Computed values

Formula	Space group	Case	Functional	Calculated band gap [eV]
Ir₅Ni₃	No. 119	-2.4% equibiaxial strain in (001), other strain components zero	HISS+SOC	0.00